{"formula": "K₂TeF₆", "sg": "P4₂/mnm", "xc": "r²SCAN", "Te–F nearest-neighbor distance [Å]": 2.08, "K–F nearest-neighbor distance [Å]": 2.60}
{"formula": "Cs₄GeTe₆", "sg": "P2₁/c", "xc": "r2SCAN+rVV10", "ΔE(VB1–VB2) [eV]": 0.00}
{"formula": "BiLiRb₂F₆", "sg": "Fm-3m", "xc": "r²SCAN", "number of electrons in occupied 2p states per F atom": 5.7, "band center ε_2p − E_VBM of occupied F states [eV]": -2.66}
{"formula": "Co12In4C3", "sg": "P4/mmm", "xc": "r²SCAN", "net magnetization [T]": 0.13, "P(E_F) [%]": 2}
{"formula": "C₄H₃Br₃N₂", "sg": "P-1", "xc": "r2SCAN+rVV10", "electron effective mass m* [m₀]": 1.50}
{"formula": "Ir₂EuGe₂", "sg": "I4/mmm", "xc": "r²SCAN", "plasma frequency [eV]": 3.80, "square root of the mean-square Fermi velocity [×10⁵ m/s]": 4.75, "λ × ρ_0 [×10⁻¹⁶ Ω m²]": 17.4, "plasma frequency along the direction where it is lowest [eV]": 3.20, "maximum plasma energy ħω_p [eV]": 4.79, "resistivity–mean free path product along the best axis [×10⁻¹⁶ Ω m²]": 11.4}
{"formula": "Ba2Ag4SnGe3", "sg": "P-4m2", "xc": "r²SCAN", "interband part of Im ε(ω) at a photon energy of 3 eV": 10, "interband part of Im ε(ω) at a photon energy of 5 eV": 6.8}
{"formula": "Al₃Ba₄Si₅", "sg": "P-6m2", "xc": "r²SCAN", "interband part of Im ε(ω) at a photon energy of 3 eV": 12, "interband part of Im ε(ω) at a photon energy of 5 eV": 8.0}
{"formula": "PdMgLiF₆", "sg": "P4₂nm", "xc": "r²SCAN", "magnetization M [μB/atom]": 0.11}
{"formula": "V₂AlSe₄", "sg": "Fd-3m", "xc": "r²SCAN", "magnetization M [μB/atom]": 0.00}
{"formula": "Ni2MnRhO6", "sg": "R3", "xc": "r2SCAN+U", "electric field gradient (EFG) V_zz at manganese nuclei [×10²¹ V/m²]": 0.09, "manganese electric field gradient (EFG) asymmetry parameter": 0.00, "magnitude of C_Q(Mn) [MHz]": 0.720, "position of the highest-frequency peak in the manganese NQR spectrum [MHz]": 0.216, "electric field gradient (EFG) V_zz at rhodium nuclei [×10²¹ V/m²]": -0.55, "rhodium electric field gradient (EFG) asymmetry parameter": 0.00}
{"formula": "Ga₃Ti₂", "sg": "Fdd2", "xc": "r²SCAN", "mean Bader effective charge Q_B of Ti [e]": 1.17, "mean Bader effective charge Q_B of Ga [e]": -0.78}
{"formula": "Mg14ZrAl", "sg": "Amm2", "xc": "r²SCAN", "DOS at E_F [per eV per atom]": 0.46}
{"formula": "RuMoBaP₂", "sg": "I-4m2", "xc": "r²SCAN", "DOS at E_F [per eV per atom]": 0.60}
{"formula": "ScZnRbBr₆", "sg": "P312", "xc": "r2SCAN+rVV10", "hole effective mass in the ab plane [m₀]": 2.5}
{"formula": "Ti2VCo3", "sg": "P4/mmm", "xc": "r²SCAN", "mean Bader effective charge Q_B of Ti [e]": 1.33, "mean Bader effective charge Q_B of V [e]": 0.87, "mean Bader effective charge Q_B of Co [e]": -1.17}